Simulation summary

BLYP predicts that Ru_Cu (site 2 of 2) in famatinite-type Cu3AsSe4 (sublattice concentration 1/12) has an electronic DOS in a window of about ±0.4 eV centered on the Fermi energy of 0.417 states/eV per atom.
GGA-PBEsol gives Ca6AuZn5 (C2/m) an electronic DOS in a window of about ±0.4 eV centered on the Fermi energy of 0.662 states/eV per atom.